{"formula": "Mo_W in free-standing monolayer 2H-WSe2 under 2% biaxial tensile strain", "xc": "DFT-HSE06", "remark": "a lower bound, as the guest's own compounds aren't counted; not checked against measurements", "formation energy of the neutral defect, W-rich, relative to body-centred cubic Mo [eV]": -0.38, "formation energy of the neutral defect, Se-rich, relative to body-centred cubic Mo [eV]": -2.29}